Relaxed structures from a DFT study of SiH2I2 adsorbed on Si-terminated NbSi2(10-12) precovered with 13.7 Si per nm²

They can include metastable forms and reference structures, such as a clean host or a free molecule. Learned potentials proposed many of the starting structures, and made any amorphous part.

A slab (H2I2Nb27Si82), relaxed in rev-vdW-DF2 with the first 45 atoms held:
113
Lattice="14.3393 0 0 -4.658 10.7008 0 0 0 27.5" pbc="T T F"
Si 10.837 1.617 6
Si 6.56 2.243 6.037
Si -0.275 5.184 6
Si 9.787 5.81 6.037
Si 2.952 8.751 6
Si -1.325 9.377 6.037
Si 13.782 0.504 6.487
Si 2.67 4.071 6.487
Si 5.897 7.638 6.487
Nb 8.364 0.541 6.881
Si 4.105 1.081 6.863
Nb 11.592 4.108 6.881
Si 7.332 4.648 6.863
Nb 0.479 7.674 6.881
Si 10.559 8.215 6.863
Nb 0.284 2.986 7.313
Nb 3.511 6.553 7.313
Nb 6.738 10.12 7.313
Nb 1.702 0.082 7.744
Nb 4.929 3.648 7.744
Nb 8.156 7.215 7.744
Si 9.119 3.031 7.763
Si -1.993 6.598 7.763
Si 1.234 10.165 7.763
Si 12.238 1.901 8.138
Si 1.126 5.468 8.138
Si 4.353 9.035 8.138
Si 6.803 2.023 8.588
Si 2.526 2.649 8.626
Si 10.03 5.59 8.588
Si 5.753 6.216 8.626
Si -1.082 9.157 8.588
Si 8.981 9.783 8.626
Si 9.748 0.911 9.076
Si -1.364 4.478 9.076
Si 1.863 8.045 9.076
Nb 4.331 0.947 9.47
Si 0.071 1.487 9.451
Nb 7.558 4.514 9.47
Si 3.298 5.054 9.451
Nb 10.785 8.081 9.47
Si 6.525 8.621 9.451
Nb 10.589 3.393 9.901
Nb -0.523 6.96 9.901
Nb 2.704 10.526 9.901
Nb 11.998 0.483 10.324
Si 5.082 3.426 10.308
Nb 0.889 4.068 10.346
Si 8.327 7.011 10.327
Nb 4.113 7.635 10.322
Si -2.806 10.552 10.319
Si 8.213 2.276 10.7
Si 11.465 5.841 10.703
Si 0.314 9.426 10.702
Si 5.942 5.976 11.138
Si 2.79 2.442 11.173
Si 12.856 3.059 11.155
Si 1.727 6.638 11.163
Si 9.242 9.55 11.171
Si 4.931 10.169 11.189
Si 9.009 4.885 11.604
Si 5.752 1.339 11.672
Si -2.139 8.412 11.659
Nb 0.312 1.329 12.117
Si 10.412 1.902 12.113
Nb 3.542 4.958 12.068
Si -0.749 5.502 12.116
Si 2.489 9.039 12.106
Nb 6.747 8.488 12.158
Nb 3.335 0.24 12.422
Nb 6.585 3.792 12.402
Nb 9.772 7.343 12.508
Si 12.22 0.192 12.898
Si 1.23 3.777 12.88
Nb 11.205 4.434 12.927
Si 4.219 7.478 12.921
Nb 0.083 8.034 12.922
Nb 7.998 0.861 12.964
Si 7.473 6.15 13.075
Si 4.282 2.689 13.256
Si -3.558 9.688 13.361
Si 8.855 3.31 13.539
Si 12.781 2.505 13.569
Si 1.003 10.434 13.565
Si 1.713 6.027 13.674
Si -2.221 6.793 13.751
Si 5.343 10.131 13.831
Si 8.481 8.685 14.378
Si 1.57 1.938 14.451
Si 4.368 5.616 14.534
Si 6.019 7.664 14.62
Si -1.537 9.763 14.745
Si 13.966 0.352 14.769
Si 6.78 4.761 14.935
Si 8.816 6.265 15.141
Si 3.789 1.344 15.213
Si 1.462 7.87 15.203
Si 3.26 9.527 15.248
Si 0.785 4.189 15.278
Si -1.736 4.043 15.374
Si 6.689 0.796 15.539
Si 8.801 1.927 15.503
Si 10.051 4.196 15.506
Si -0.981 7.67 15.63
Si 10.777 0.636 15.809
Si 2.458 5.82 16.131
Si 12.819 1.76 16.373
Si 5.308 9.147 16.399
H 11.004 6.532 17.601
I 10.05 9.613 18.09
Si 10.221 7.222 18.663
I 7.99 6.194 18.773
H 10.857 7.107 20.002

A slab (H2I2Nb27Si82), relaxed in rev-vdW-DF2 with the first 45 atoms held:
113
Lattice="14.3393 0 0 -4.658 10.7008 0 0 0 27.5" pbc="T T F"
Si 10.837 1.617 6
Si 6.56 2.243 6.037
Si -0.275 5.184 6
Si 9.787 5.81 6.037
Si 2.952 8.751 6
Si -1.325 9.377 6.037
Si 13.782 0.504 6.487
Si 2.67 4.071 6.487
Si 5.897 7.638 6.487
Nb 8.364 0.541 6.881
Si 4.105 1.081 6.863
Nb 11.592 4.108 6.881
Si 7.332 4.648 6.863
Nb 0.479 7.674 6.881
Si 10.559 8.215 6.863
Nb 0.284 2.986 7.313
Nb 3.511 6.553 7.313
Nb 6.738 10.12 7.313
Nb 1.702 0.082 7.744
Nb 4.929 3.648 7.744
Nb 8.156 7.215 7.744
Si 9.119 3.031 7.763
Si -1.993 6.598 7.763
Si 1.234 10.165 7.763
Si 12.238 1.901 8.138
Si 1.126 5.468 8.138
Si 4.353 9.035 8.138
Si 6.803 2.023 8.588
Si 2.526 2.649 8.626
Si 10.03 5.59 8.588
Si 5.753 6.216 8.626
Si -1.082 9.157 8.588
Si 8.981 9.783 8.626
Si 9.748 0.911 9.076
Si -1.364 4.478 9.076
Si 1.863 8.045 9.076
Nb 4.331 0.947 9.47
Si 0.071 1.487 9.451
Nb 7.558 4.514 9.47
Si 3.298 5.054 9.451
Nb 10.785 8.081 9.47
Si 6.525 8.621 9.451
Nb 10.589 3.393 9.901
Nb -0.523 6.96 9.901
Nb 2.704 10.526 9.901
Nb 11.998 0.482 10.324
Si 5.083 3.427 10.308
Nb 0.889 4.068 10.345
Si 8.329 7.011 10.329
Nb 4.113 7.634 10.322
Si -2.807 10.551 10.317
Si 8.213 2.276 10.701
Si 11.464 5.841 10.703
Si 0.314 9.425 10.701
Si 5.943 5.977 11.141
Si 2.789 2.442 11.17
Si 12.855 3.06 11.159
Si 1.727 6.638 11.162
Si 9.242 9.549 11.171
Si 4.931 10.169 11.187
Si 9.009 4.887 11.607
Si 5.753 1.339 11.67
Si -2.139 8.412 11.659
Nb 0.311 1.329 12.115
Si 10.412 1.901 12.111
Nb 3.541 4.956 12.068
Si -0.749 5.501 12.115
Si 2.489 9.038 12.105
Nb 6.747 8.488 12.156
Nb 3.335 0.24 12.417
Nb 6.585 3.793 12.405
Nb 9.771 7.345 12.513
Si 12.222 0.189 12.898
Si 1.226 3.774 12.878
Nb 11.208 4.432 12.924
Si 4.213 7.472 12.921
Nb 0.084 8.032 12.919
Nb 7.994 0.862 12.965
Si 7.476 6.152 13.087
Si 4.284 2.688 13.252
Si -3.56 9.692 13.356
Si 8.857 3.31 13.541
Si 12.772 2.491 13.578
Si 0.999 10.432 13.562
Si 1.709 6.023 13.672
Si -2.22 6.792 13.749
Si 5.331 10.119 13.818
Si 1.58 1.93 14.444
Si 8.477 8.699 14.369
Si 4.366 5.608 14.534
Si 6.008 7.662 14.614
Si -1.531 9.759 14.733
Si 13.987 0.36 14.785
Si 6.775 4.772 14.944
Si 3.802 1.339 15.202
Si 8.813 6.275 15.167
Si 1.46 7.868 15.202
Si 0.788 4.181 15.277
Si 3.252 9.528 15.25
Si -1.734 4.042 15.375
Si 6.684 0.799 15.538
Si 8.798 1.933 15.505
Si 10.059 4.2 15.504
Si -0.984 7.667 15.631
Si 10.771 0.634 15.783
Si 2.456 5.816 16.131
Si 12.802 1.753 16.366
Si 5.304 9.148 16.392
I 10.092 9.109 17.892
H -1.154 10.083 18.009
I 1.923 2.153 18.617
Si -2.368 10.431 18.795
H -2.229 10.09 20.235

A slab (H2I2Nb27Si82), relaxed in rev-vdW-DF2 with the first 45 atoms held:
113
Lattice="14.3393 0 0 -4.658 10.7008 0 0 0 27.5" pbc="T T F"
Si 10.837 1.617 6
Si 6.56 2.243 6.037
Si -0.275 5.184 6
Si 9.787 5.81 6.037
Si 2.952 8.751 6
Si -1.325 9.377 6.037
Si 13.782 0.504 6.487
Si 2.67 4.071 6.487
Si 5.897 7.638 6.487
Nb 8.364 0.541 6.881
Si 4.105 1.081 6.863
Nb 11.592 4.108 6.881
Si 7.332 4.648 6.863
Nb 0.479 7.674 6.881
Si 10.559 8.215 6.863
Nb 0.284 2.986 7.313
Nb 3.511 6.553 7.313
Nb 6.738 10.12 7.313
Nb 1.702 0.082 7.744
Nb 4.929 3.648 7.744
Nb 8.156 7.215 7.744
Si 9.119 3.031 7.763
Si -1.993 6.598 7.763
Si 1.234 10.165 7.763
Si 12.238 1.901 8.138
Si 1.126 5.468 8.138
Si 4.353 9.035 8.138
Si 6.803 2.023 8.588
Si 2.526 2.649 8.626
Si 10.03 5.59 8.588
Si 5.753 6.216 8.626
Si -1.082 9.157 8.588
Si 8.981 9.783 8.626
Si 9.748 0.911 9.076
Si -1.364 4.478 9.076
Si 1.863 8.045 9.076
Nb 4.331 0.947 9.47
Si 0.071 1.487 9.451
Nb 7.558 4.514 9.47
Si 3.298 5.054 9.451
Nb 10.785 8.081 9.47
Si 6.525 8.621 9.451
Nb 10.589 3.393 9.901
Nb -0.523 6.96 9.901
Nb 2.704 10.526 9.901
Nb 11.998 0.483 10.324
Si 5.082 3.426 10.308
Nb 0.889 4.068 10.346
Si 8.327 7.011 10.327
Nb 4.113 7.635 10.322
Si -2.806 10.552 10.319
Si 8.213 2.276 10.7
Si 11.465 5.841 10.703
Si 0.314 9.426 10.702
Si 5.942 5.976 11.138
Si 2.79 2.442 11.173
Si 12.856 3.059 11.155
Si 1.727 6.639 11.163
Si 9.242 9.55 11.171
Si 4.931 10.169 11.189
Si 9.009 4.885 11.603
Si 5.752 1.339 11.672
Si -2.139 8.412 11.659
Nb 0.312 1.329 12.118
Si 10.412 1.902 12.112
Nb 3.542 4.958 12.068
Si -0.749 5.503 12.116
Si 2.49 9.039 12.106
Nb 6.747 8.488 12.158
Nb 3.334 0.24 12.422
Nb 6.585 3.792 12.402
Nb 9.772 7.343 12.508
Si 12.219 0.193 12.899
Si 1.23 3.777 12.88
Nb 11.205 4.434 12.927
Si 4.219 7.477 12.921
Nb 0.083 8.034 12.922
Nb 7.998 0.862 12.964
Si 7.473 6.15 13.075
Si 4.282 2.689 13.256
Si -3.559 9.688 13.361
Si 8.855 3.31 13.539
Si 12.781 2.505 13.569
Si 1.003 10.434 13.565
Si 1.712 6.026 13.673
Si -2.221 6.793 13.751
Si 5.342 10.13 13.831
Si 8.48 8.686 14.377
Si 1.571 1.938 14.451
Si 4.369 5.616 14.533
Si 6.019 7.664 14.62
Si -1.538 9.763 14.746
Si 13.966 0.352 14.77
Si 6.781 4.762 14.935
Si 8.816 6.266 15.141
Si 3.789 1.344 15.213
Si 1.463 7.87 15.203
Si 3.26 9.527 15.249
Si 0.785 4.189 15.278
Si -1.735 4.044 15.374
Si 6.69 0.797 15.538
Si 8.803 1.927 15.502
Si 10.051 4.197 15.505
Si -0.981 7.67 15.63
Si 10.78 0.636 15.807
Si 2.459 5.82 16.131
Si 12.821 1.761 16.374
Si 5.309 9.148 16.399
H 11 6.535 17.619
I 10.038 9.616 18.091
Si 10.208 7.227 18.673
I 7.977 6.197 18.771
H 10.833 7.118 20.017

A slab (H2I2Nb27Si82), relaxed in rev-vdW-DF2 with the first 45 atoms held:
113
Lattice="14.3393 0 0 -4.658 10.7008 0 0 0 27.5" pbc="T T F"
Si 10.837 1.617 6
Si 6.56 2.243 6.037
Si -0.275 5.184 6
Si 9.787 5.81 6.037
Si 2.952 8.751 6
Si -1.325 9.377 6.037
Si 13.782 0.504 6.487
Si 2.67 4.071 6.487
Si 5.897 7.638 6.487
Nb 8.364 0.541 6.881
Si 4.105 1.081 6.863
Nb 11.592 4.108 6.881
Si 7.332 4.648 6.863
Nb 0.479 7.674 6.881
Si 10.559 8.215 6.863
Nb 0.284 2.986 7.313
Nb 3.511 6.553 7.313
Nb 6.738 10.12 7.313
Nb 1.702 0.082 7.744
Nb 4.929 3.648 7.744
Nb 8.156 7.215 7.744
Si 9.119 3.031 7.763
Si -1.993 6.598 7.763
Si 1.234 10.165 7.763
Si 12.238 1.901 8.138
Si 1.126 5.468 8.138
Si 4.353 9.035 8.138
Si 6.803 2.023 8.588
Si 2.526 2.649 8.626
Si 10.03 5.59 8.588
Si 5.753 6.216 8.626
Si -1.082 9.157 8.588
Si 8.981 9.783 8.626
Si 9.748 0.911 9.076
Si -1.364 4.478 9.076
Si 1.863 8.045 9.076
Nb 4.331 0.947 9.47
Si 0.071 1.487 9.451
Nb 7.558 4.514 9.47
Si 3.298 5.054 9.451
Nb 10.785 8.081 9.47
Si 6.525 8.621 9.451
Nb 10.589 3.393 9.901
Nb -0.523 6.96 9.901
Nb 2.704 10.526 9.901
Nb 11.998 0.482 10.325
Si 5.083 3.428 10.308
Nb 0.889 4.068 10.346
Si 8.329 7.013 10.329
Nb 4.113 7.634 10.32
Si -2.807 10.551 10.318
Si 8.212 2.276 10.7
Si 11.465 5.841 10.704
Si 0.314 9.426 10.701
Si 5.944 5.977 11.142
Si 2.789 2.443 11.17
Si 12.855 3.059 11.156
Si 1.727 6.639 11.162
Si 9.242 9.549 11.173
Si 4.93 10.171 11.189
Si 9.01 4.888 11.608
Si 5.752 1.34 11.67
Si -2.139 8.412 11.658
Nb 0.313 1.329 12.115
Si 10.41 1.901 12.11
Nb 3.541 4.958 12.067
Si -0.748 5.502 12.117
Si 2.491 9.037 12.106
Nb 6.744 8.488 12.151
Nb 3.334 0.242 12.419
Nb 6.585 3.793 12.404
Nb 9.772 7.345 12.513
Si 12.219 0.189 12.903
Si 1.226 3.778 12.882
Nb 11.209 4.43 12.926
Si 4.216 7.475 12.918
Nb 0.083 8.034 12.919
Nb 7.994 0.862 12.964
Si 7.478 6.152 13.089
Si 4.282 2.692 13.249
Si -3.558 9.691 13.361
Si 8.857 3.309 13.538
Si 12.787 2.501 13.571
Si 1.002 10.432 13.561
Si 1.71 6.027 13.676
Si -2.218 6.793 13.752
Si 5.333 10.124 13.824
Si 1.588 1.929 14.439
Si 8.465 8.696 14.36
Si 4.363 5.615 14.534
Si 6.009 7.668 14.615
Si -1.526 9.76 14.737
Si 13.981 0.353 14.78
Si 6.768 4.766 14.939
Si 3.819 1.339 15.205
Si 8.79 6.272 15.187
Si 1.451 7.872 15.207
Si 0.789 4.18 15.283
Si 3.243 9.536 15.26
Si -1.733 4.033 15.382
Si 6.685 0.814 15.54
Si 8.811 1.928 15.5
Si 10.054 4.199 15.499
Si -0.99 7.669 15.64
Si 10.788 0.635 15.793
Si 2.454 5.821 16.131
Si 12.826 1.752 16.386
Si 5.302 9.155 16.39
H 1.629 1.208 17.538
I 10.041 8.928 17.826
Si 1.703 0.155 18.589
I -0.596 10.245 18.914
H 1.152 0.61 19.892

A slab (H2I2Nb27Si82), relaxed in rev-vdW-DF2 with the first 45 atoms held:
113
Lattice="14.3393 0 0 -4.658 10.7008 0 0 0 27.5" pbc="T T F"
Si 10.837 1.617 6
Si 6.56 2.243 6.037
Si -0.275 5.184 6
Si 9.787 5.81 6.037
Si 2.952 8.751 6
Si -1.325 9.377 6.037
Si 13.782 0.504 6.487
Si 2.67 4.071 6.487
Si 5.897 7.638 6.487
Nb 8.364 0.541 6.881
Si 4.105 1.081 6.863
Nb 11.592 4.108 6.881
Si 7.332 4.648 6.863
Nb 0.479 7.674 6.881
Si 10.559 8.215 6.863
Nb 0.284 2.986 7.313
Nb 3.511 6.553 7.313
Nb 6.738 10.12 7.313
Nb 1.702 0.082 7.744
Nb 4.929 3.648 7.744
Nb 8.156 7.215 7.744
Si 9.119 3.031 7.763
Si -1.993 6.598 7.763
Si 1.234 10.165 7.763
Si 12.238 1.901 8.138
Si 1.126 5.468 8.138
Si 4.353 9.035 8.138
Si 6.803 2.023 8.588
Si 2.526 2.649 8.626
Si 10.03 5.59 8.588
Si 5.753 6.216 8.626
Si -1.082 9.157 8.588
Si 8.981 9.783 8.626
Si 9.748 0.911 9.076
Si -1.364 4.478 9.076
Si 1.863 8.045 9.076
Nb 4.331 0.947 9.47
Si 0.071 1.487 9.451
Nb 7.558 4.514 9.47
Si 3.298 5.054 9.451
Nb 10.785 8.081 9.47
Si 6.525 8.621 9.451
Nb 10.589 3.393 9.901
Nb -0.523 6.96 9.901
Nb 2.704 10.526 9.901
Nb 11.998 0.482 10.327
Si 5.082 3.427 10.307
Nb 0.889 4.068 10.346
Si 8.329 7.012 10.329
Nb 4.113 7.635 10.32
Si -2.808 10.551 10.319
Si 8.213 2.277 10.699
Si 11.465 5.84 10.704
Si 0.313 9.426 10.7
Si 5.941 5.976 11.139
Si 2.789 2.443 11.17
Si 12.856 3.057 11.157
Si 1.728 6.638 11.162
Si 9.244 9.548 11.173
Si 4.931 10.171 11.187
Si 9.011 4.887 11.606
Si 5.751 1.34 11.669
Si -2.139 8.413 11.658
Nb 0.312 1.326 12.122
Si 10.411 1.903 12.111
Nb 3.541 4.957 12.066
Si -0.748 5.501 12.117
Si 2.491 9.037 12.105
Nb 6.744 8.487 12.155
Nb 3.334 0.242 12.416
Nb 6.585 3.791 12.4
Nb 9.771 7.345 12.515
Si 12.22 0.188 12.908
Si 1.231 3.772 12.882
Nb 11.207 4.432 12.928
Si 4.22 7.476 12.919
Nb 0.086 8.033 12.918
Nb 7.994 0.864 12.96
Si 7.471 6.149 13.076
Si 4.282 2.69 13.251
Si -3.553 9.686 13.369
Si 8.855 3.312 13.541
Si 12.778 2.499 13.572
Si 1.001 10.434 13.557
Si 1.707 6.021 13.671
Si -2.217 6.793 13.748
Si 5.332 10.129 13.823
Si 8.463 8.684 14.373
Si 1.575 1.936 14.457
Si 4.361 5.617 14.532
Si 6.014 7.668 14.619
Si -1.513 9.768 14.736
Si 13.979 0.351 14.786
Si 6.762 4.765 14.934
Si 3.803 1.349 15.211
Si 8.782 6.262 15.162
Si 1.469 7.867 15.199
Si 3.245 9.539 15.239
Si 0.785 4.187 15.281
Si -1.734 4.029 15.384
Si 6.682 0.81 15.532
Si 8.802 1.928 15.501
Si 10.053 4.202 15.507
Si -0.965 7.672 15.621
Si 10.776 0.635 15.801
Si 2.458 5.819 16.133
Si 12.815 1.745 16.389
H 10.466 8.281 16.409
Si 5.292 9.157 16.385
Si 10.512 8.339 17.896
H -3.009 7.246 18.483
I -2.862 10.507 18.528
I 8.192 8.108 18.691
